First-principles data

| Compound | System | Functional | Remark | Quadrupole coupling C_Q of ⁶⁷Zn [MHz] | Field-gradient asymmetry η |
|---|---|---|---|---|---|
| amorphous InGaZnO4 | Zn atom (neighbours O at 1.89, 1.95 and 2.04 Å; H at 1.74 Å; nearest metal Ga at 3.02 Å; 1.74 Å from the defect) at an O vacancy holding one H (charge -1; as H on metal; the missing O was bonded to 1 In and 2 Zn; nearest metals Zn at 1.9 Å, In at 2.2 Å, Zn at 2.4 Å, Ga at 3.0 Å and Zn at 3.5 Å) | HSE06 on r2SCAN geometries | such values missed their lab check; a learned potential made the glass; metals trap two of the electrons, and in HSE06 such forms are almost never as stable as charge +1 | 23.5 | 0.33 |